Calculated properties

PBEsol run on monoclinic Sc3GaO [C2/c, monoclinic] finished: heat of formation = -1.49 eV atom⁻¹